Computed values

| compound | functional | threshold electron beam energy for displacement damage [keV] | FP formation energy [eV] | recombination barrier [eV] | defect-pair relaxation volume [Å^3] |
|---|---|---|---|---|---|
| Tl primary knock-on atom in GaP | VASP (LDA) | 757 | 6.39 | 0.117 | -2.28 |